Computed values

r2SCAN gives an O atom (bonded to 1 In, 1 Ga and 2 Zn; 3.31 Å from the defect) at interstitial H (charge -1; as H on metal; nearest metals Ga at 1.7 Å, In at 2.0 Å, In at 2.4 Å, In at 3.2 Å and Ga at 3.4 Å) in low-density a-InGaZnO4 (ρ = 4.75 g/cm³) (remark: such values missed their lab check; a learned potential made the glass; usually not the lowest form at this charge) a ¹⁷O quadrupole coupling constant (C_Q) of -2.31 MHz and an EFG tensor asymmetry of 0.83. transition-state theory on r2SCAN+rVV10 gives the reaction H2 → H* + H* (on the surface's metal atoms) on clean TiN(100) surface (surface cell area 1.16 nm², p = 10 Pa) (remark: this method missed its lab check on barriers; assumes that the H is carried off) a log10(r_net / s⁻¹) per site at 150 °C, competing reactions neglected of -8.3, a log10(r_net / s⁻¹) per site at 250 °C, competing reactions neglected of -6.1, a log10(r_net / s⁻¹) per site at 350 °C, competing reactions neglected of -4.6 and a log10(r_net / s⁻¹) per site at 450 °C, competing reactions neglected of -3.5. LAK on r2SCAN geometries gives a Zn atom (bonded to 4 O; 3.87 Å from the defect) at interstitial H (charge -1; as H on metal; nearest metals Ga at 1.7 Å, Zn at 2.0 Å, Zn at 2.4 Å, Zn at 2.8 Å and Zn at 3.2 Å) in In-Ga-Zn oxide (amorphous, 2:1:3 metal atomic ratio) (remark: such values missed their lab check; a learned potential made the glass; usually not the lowest form at this charge) a ⁶⁷Zn quadrupole coupling C_Q (eQV_zz/h) of -15.9 MHz. PBEsol ΔSCF on r2SCAN+rVV10 geometries predicts that a C atom (bonded to 3 H and Ga; one of 3 alike) of intact adsorbed GaMe3 on OH-terminated α-cristobalite SiO2(101) bearing 4.9 single Si–OH groups per square nanometer (surface coverage 0.61 nm⁻²) (remark: not checked against measurements) has a ΔBE(C 1s) vs. C bonded to 3 H and Ga in GaMe3(g) of -0.79 eV. rev-vdW-DF2 gives a layer of adsorbed C5H5 on a Rh(211) slab (cell cross-section 1.78 nm^2) a work function Φ at 0.6 nm⁻² of 4.74 eV, a Bader net charge per adsorbed species (mean) at 0.6/nm² of -0.13 e, a work function Φ at 1.1 nm⁻² of 4.41 eV, a Bader net charge per adsorbed species (mean) at 1.1/nm² of -0.16 e, a work function Φ at 1.7 nm⁻² of 4.18 eV and a Bader net charge per adsorbed species (mean) at 1.7/nm² of -0.20 e. HSE06 on r2SCAN geometries predicts that the recoil ejection of F from the surface of Si(111), with one Cl on each top Si atom, then modified (Cl replaced by F: 5.2 per nm²) (kick along the outward normal to the F atom, which has 1 F-Si bond to the surface and lies 0.45 Å below the highest atom, 1.15 nm² cell at 0 K) (remark: the same calculation in r2SCAN missed its lab check on differences between elements' cohesive energies) has a vertical dissociation energy for removing a neutral fluorine atom at fixed geometry of 5.60 eV. rev-vdW-DF2 gives the reaction HI* + O* → OH* + I* on Al/Rh-terminated RhAl(110) (remark: this method missed its lab check; the top lies below the separated reactants or products) an E_act vs. separately adsorbed reactants of -0.03 eV. DD-PBE0 on HSE06 geometries gives the C_Si-P_Si complex in beta-Si3N4 (charge 0, spin 1/2, about C1 symmetry, nucleus: P with 4 N at 1.54 to 1.69 Å, part of the defect, 3.36 Å from the atom with the most spin) (remark: the isotropic part lacks core polarization) an isotropic component of the phosphorus-31 hyperfine tensor of 5.36 MHz and an anisotropic part of the ³¹P hyperfine tensor, (A∥ − a_iso)/2 of -0.96 MHz. HSE06 on r2SCAN geometries predicts that an O atom (bonded to 3 Ga at 1.87 to 1.93 Å) (the higher in coupling of 2 such) in a-Ga2O3 (defect-free quenched configuration #1) (remark: such values missed their lab check; a learned potential made the glass) has a ¹⁷O quadrupole coupling constant (C_Q) of 6.86 MHz. r2SCAN predicts that Hf on Si's site at the antiphase boundary on (110) in SiC (F-43m, no. 216) (after in-plane rigid-body translation from the ideal configuration, in the 0 charge state) (remark: not checked against measurements; the reference site may not be converged) has a ΔE_seg (site adjacent to the fault plane, nearest position, negative = segregation favored) of 0.693 eV and a segregation energy at the lowest-energy site near the fault (negative = bound) of -0.488 eV. r2SCAN-D4//PBE0-D3(BJ) gives the gas-phase reaction BH2(NEtMe) → BH2 + NEtMe (remark: not checked against measurements) a DH_298 (bond dissociation enthalpy) of 519.1 kJ mol⁻¹. r2SCAN predicts that Hf at the [1-210](10-11) STGB in hcp Ru (tilt axis [1-210], boundary plane (10-11)) (solute coverage of one atom per 0.66 nm²) (remark: not checked against measurements) has a solute segregation energy at the as-cleaved fracture surface, no redistribution to more stable sites, relative to a substitutional site in bulk Ru (negative means attraction to the surface) of -0.84 eV. PBEsol predicts that an Au_i center in zinc-blende SiGe (ordered phase of the alloy, lowest-energy point on the hopping path) (remark: a rival form or path lies close; not checked against measurements) has a minimum principal component of the elastic dipole tensor, charge state -1, Fermi level at the valence band maximum (positive for expansion) of 5.9 eV, a middle principal elastic dipole moment at charge -1, Fermi level at VBM (sign convention: positive expands the crystal) of 5.9 eV and a maximum principal elastic dipole, charge -1, EF − E_VBM = 0 (positive for expansion) of 14.3 eV. PBEsol predicts that Gd-doped, O-deficient tetragonal ZrO2 (P42/nmc) with Gd on 6.25% of cation sites and compensating vacancies on 1.56% of O sites (in-plane cell vectors of the polar phase's (111) plane scaled by -1% biaxial strain, own orientation of lowest energy, one special quasi-random Zr30Gd2O63 cell) (remark: the same calculation in r2SCAN+rVV10 missed its lab check) has a total energy difference with respect to the Pca2_1 ferroelectric film of -3.7 meV per formula unit. r2SCAN gives Si at an W site in a-WSi2 (averaged over sites) (remark: not checked against measurements; a learned potential made the glass; some hops differ from the host atom's; the glass settled further at some sites; sites were chosen for an easy hop of the host's atom) an attractive interaction energy with a neighbouring W vacancy (negative if repulsive) of 0.75 eV and a vacancy-mechanism activation energy referenced to W self-diffusion, ΔEm − Eb with Eb positive for attraction of -1.76 eV. PBEsol predicts that the La-for-Hf substitution in a metal-insulator-metal structure of monoclinic HfO2(010) with W(110) contacts and 5.6 nm⁻² of excess O (distance 2.7 Å to the electrode's outermost atomic plane, interface 1, bonds to 6 O, 9.4×10¹³ cm⁻²) (remark: one site in one model; another form of the defect shifts it differently; only its sign was checked against measurements) has a change in n-type Schottky barrier height, ΔSBH_n (positive with rising EWF) of 0.24 eV.